DFT results

Calculations on hexagonal ordered InTe0.5Se0.5(10-15) in No. 187 with r²SCAN+rVV10 yield a specific surface energy of 0.45 J m-2. Calculations on rhombohedral Y3MoO6(11-23) in No. 148 with r²SCAN+U (remark: may be polar) yield a specific surface energy of 1.45 J m-2. Calculations on hexagonal Zr5ZnPb3(10-10) in No. 193 with r²SCAN yield a specific surface energy of 1.28 J m-2. With r²SCAN, we obtain for monoclinic CuV4O11(001) in No. 8 (remark: perhaps lowered by a distortion) a specific surface energy of 0.54 J m-2. Calculations on O-phase Ti2NbAl(010) with r²SCAN yield a specific surface energy of 2.19 J m-2. With r²SCAN, we obtain for the (100) surface of chalcopyrite MgSnAs2 in I-42d a specific surface energy of 0.74 J m-2. With r²SCAN, we obtain for tetragonal Co5SiB2(310) in No. 140 a specific surface energy of 2.59 J m-2. With r²SCAN, we obtain for tetragonal RbGa3(001) in No. 119 (remark: may be polar) a specific surface energy of 0.68 J m-2. With r²SCAN, we obtain for tetragonal PrRuGe(001) in No. 129 a specific surface energy of 0.52 J m-2. Calculations on orthorhombic KAgSe2(011) in No. 47 with r²SCAN+rVV10 yield a specific surface energy of 0.28 J m-2. With r²SCAN, we obtain for tetragonal Ca8Y(411) in No. 139 a specific surface energy of 0.59 J m-2. Calculations on orthorhombic ordered Sr0.5Ca0.5CO3(001) in No. 26 with r²SCAN+rVV10 yield a specific surface energy of 0.74 J m-2. Calculations on monoclinic HgGeS(100) in No. 11 with r²SCAN+rVV10 (remark: perhaps lowered by a distortion) yield a specific surface energy of 0.26 J m-2. Calculations on orthorhombic YVFe11(130) in No. 44 with r²SCAN yield a specific surface energy of 2.27 J m-2. With r²SCAN+rVV10, we obtain for trigonal Cu6I5Br(10-13) in No. 156 a specific surface energy of 0.22 J m-2. With r²SCAN+rVV10, we obtain for orthorhombic Sr2IrO5(001) in No. 33 a specific surface energy of 0.84 J m-2. Calculations on orthorhombic rubidium tetrathiomolybdate(102) in No. 62 with r²SCAN+rVV10 yield a specific surface energy of 0.26 J m-2. With r²SCAN, we obtain for rhombohedral CaAl2Sb2O7(10-14) in No. 155 a specific surface energy of 0.97 J m-2. With r²SCAN, we obtain for the (100) surface of half-Heusler ScNiSb in F-43m (no spin) (remark: may be polar) a specific surface energy of 1.58 J m-2. Calculations on tetragonal SmRhGe3(100) in No. 107 with r²SCAN yield a specific surface energy of 0.99 J m-2. Calculations on the (10-10) surface of LiMnO4·3H2O in P63mc (no spin) with r²SCAN yield a specific surface energy of 0.16 J m-2. With r²SCAN, we obtain for monoclinic MgZn2Te3(13-3) in No. 9 a specific surface energy of 0.33 J m-2. With r²SCAN, we obtain for orthorhombic Fe4O5(012) in No. 63 a specific surface energy of 1.25 J m-2. With r²SCAN, we obtain for the (110) surface of La2AgAuCd in Cmmm a specific surface energy of 0.88 J m-2.